Simulation summary

Crystal, Space group, Case, Method, ΔE_f [eV]
Pd5Cu2Sb, Fmmm, "Sb_Cu^0 (site 1 of 2), 32-atom supercell, referenced to the pure elements", SevenNet-l3i5 (machine-learned potential), -0.44